Compound  Space group  System  Functional  Result  measured
hexagonal HgRh2Te  No. 187  -  r²SCAN+rVV10  ρ_calc 11.56 g/cm3; decomposition energy ΔE_d (compound minus competing phases) 108 meV/atom; E_coh 3.84 eV per atom; electronic density of states at the Fermi level N(E_F) 0.55 per eV per atom  -
hexagonal LiSi8  No. 187  -  r2SCAN meta-GGA  ρ_calc 2.32 g/cm3; decomposition energy ΔE_d (compound minus competing phases) 106 meV/atom; E_coh 4.27 eV per atom; electronic density of states at the Fermi level N(E_F) 0.27 per eV per atom  -
orthorhombic ZrLiNSe  No. 59  -  r²SCAN+rVV10  ρ_calc 4.60 g/cm3  -
LiPrHoAl  F-43m  -  r2SCAN meta-GGA  ρ_calc 5.52 g/cm3; decomposition energy ΔE_d (compound minus competing phases) 14 meV/atom; electronic density of states at the Fermi level N(E_F) 0.75 per eV per atom  -
rhombohedral Na3PSe3S  No. 160  -  r²SCAN+rVV10  ρ_calc 3.31 g/cm3; E_coh 3.21 eV per atom  -
hexagonal MgLiSi  No. 189  -  r2SCAN meta-GGA  ρ_calc 1.96 g/cm3; decomposition energy ΔE_d (compound minus competing phases) 66 meV/atom; E_coh 2.82 eV per atom; electronic density of states at the Fermi level N(E_F) 0.21 per eV per atom  -
trigonal MgCs4C16  No. 164  -  r2SCAN meta-GGA  ρ_calc 2.52 g/cm3; decomposition energy ΔE_d (compound minus competing phases) 39 meV/atom; electronic density of states at the Fermi level N(E_F) 0.33 per eV per atom  -
Hf2CP  P63/mmc  -  GGA-PBEsol  ρ_calc 11.22 g/cm3; electronic density of states at the Fermi level N(E_F) 0.44 per eV per atom  -
cubic GaKCs2F6  No. 225  -  r2SCAN meta-GGA  ρ_calc 4.49 g/cm3; decomposition energy ΔE_d (compound minus competing phases) -38 meV/atom; E_coh 4.12 eV per atom  -
SnO(SeO4)  C2/c  -  r²SCAN+rVV10  ρ_calc 4.69 g/cm3; decomposition energy ΔE_d (compound minus competing phases) 78 meV/atom; E_coh 4.03 eV per atom  -
monoclinic Ni5ScH4  No. 12  -  r2SCAN meta-GGA  ρ_calc 7.16 g/cm3; E_coh 3.85 eV per atom; electronic density of states at the Fermi level N(E_F) 0.333 per eV per atom  -
orthorhombic Sr2Si  No. 62  -  r2SCAN meta-GGA  ρ_calc 3.37 g/cm3; decomposition energy ΔE_d (compound minus competing phases) -35 meV/atom; E_coh 3.22 eV per atom  -
rhombohedral Pb3Tl4Cs  No. 166  -  r2SCAN meta-GGA  ρ_calc 8.96 g/cm3; E_coh 2.23 eV per atom; electronic density of states at the Fermi level N(E_F) 0.527 per eV per atom  -
tetragonal Mg5Ca7Te4O24  No. 81  -  r2SCAN meta-GGA  ρ_calc 4.66 g/cm3; decomposition energy ΔE_d (compound minus competing phases) 26 meV/atom; E_coh 5.01 eV per atom  -
tetragonal ZrCs2SeCl4  No. 99  -  r2SCAN meta-GGA  ρ_calc 3.27 g/cm3; E_coh 3.99 eV per atom  -
NaLiAs2  P21/c  -  r2SCAN meta-GGA  ρ_calc 3.45 g/cm3; E_coh 2.64 eV per atom  -
Li2Rh4Bi3  P63/mcm  -  r²SCAN+rVV10  ρ_calc 11.16 g/cm3; E_coh 3.99 eV per atom; electronic density of states at the Fermi level N(E_F) 0.522 per eV per atom  -
Heusler BiPd2Y  -  -  GGA-PBE  ρ_calc 10.11 g/cm3; decomposition energy ΔE_d (compound minus competing phases) 74 meV/atom; E_coh 4.28 eV per atom; electronic density of states at the Fermi level N(E_F) 0.32 per eV per atom  -
orthorhombic Mo3ZnMgN5  No. 25  spin-unpolarized  r2SCAN meta-GGA  ρ_calc 7.58 g/cm3; E_coh 5.07 eV per atom; electronic density of states at the Fermi level N(E_F) 0.167 per eV per atom  -
K2SiSb2  Ibam  -  r²SCAN+rVV10  ρ_calc 3.28 g/cm3; decomposition energy ΔE_d (compound minus competing phases) 59 meV/atom; E_coh 2.85 eV per atom  -
rhombohedral TiCa2GeO6  No. 148  -  GGA-PBEsol  ρ_calc 4.59 g/cm3  -
orthorhombic InBiO4  No. 65  -  r2SCAN meta-GGA  ρ_calc 8.03 g/cm3; decomposition energy ΔE_d (compound minus competing phases) 23 meV/atom; E_coh 3.97 eV per atom  -
Cu3Au-type Pt3V  -  -  r2SCAN meta-GGA  ρ_calc 17.83 g/cm3; decomposition energy ΔE_d (compound minus competing phases) -22 meV/atom; E_coh 5.95 eV per atom; electronic density of states at the Fermi level N(E_F) 0.95 per eV per atom  -
hexagonal Sn3Cs  No. 194  -  r2SCAN meta-GGA  ρ_calc 5.05 g/cm3; decomposition energy ΔE_d (compound minus competing phases) 77 meV/atom; E_coh 2.79 eV per atom; electronic density of states at the Fermi level N(E_F) 0.28 per eV per atom  -
cubic ordered Sr0.5Ca0.5Hg  No. 225  -  r2SCAN meta-GGA  ρ_calc 7.59 g/cm3; decomposition energy ΔE_d (compound minus competing phases) 14 meV/atom; E_coh 1.78 eV per atom; electronic density of states at the Fermi level N(E_F) 0.60 per eV per atom  -
hexagonal Zn3Pt2Na  No. 191  -  GGA-PBE  ρ_calc 9.47 g/cm3; decomposition energy ΔE_d (compound minus competing phases) -4 meV/atom; E_coh 3.00 eV per atom; electronic density of states at the Fermi level N(E_F) 0.22 per eV per atom  -
rhombohedral HgSi6O12  No. 148  -  r2SCAN meta-GGA  ρ_calc 2.93 g/cm3; decomposition energy ΔE_d (compound minus competing phases) 28 meV/atom; E_coh 6.13 eV per atom  -
orthorhombic LuOI  No. 59  -  r²SCAN+D4  ρ_calc 6.83 g/cm3; decomposition energy ΔE_d (compound minus competing phases) 48 meV/atom  -
Hf2S  P63/mmc  -  r2SCAN meta-GGA  ρ_calc 11.11 g/cm3; decomposition energy ΔE_d (compound minus competing phases) -44 meV/atom; E_coh 6.40 eV per atom; electronic density of states at the Fermi level N(E_F) 0.37 per eV per atom  density = 11 g/cm³ (x-ray)
BaB4O7  Pnma  -  r²SCAN+rVV10  ρ_calc 4.59 g/cm3; decomposition energy ΔE_d (compound minus competing phases) -39 meV/atom; E_coh 6.82 eV per atom  BaB4O7 (monoclinic, P21/c): density = 3.57 g/cm³ (single crystal)
Li12SnSb3  Pm-3m  -  r2SCAN meta-GGA  ρ_calc 3.34 g/cm3; decomposition energy ΔE_d (compound minus competing phases) 31 meV/atom; E_coh 2.49 eV per atom; electronic density of states at the Fermi level N(E_F) 0.30 per eV per atom  -
chalcopyrite CuInS2  I-42d  -  r²SCAN+rVV10  ρ_calc 4.81 g/cm3; decomposition energy ΔE_d (compound minus competing phases) -33 meV/atom; E_coh 3.87 eV per atom  density = 4.74 g/cm³ (roquesite, chalcopyrite type, from X-ray cell)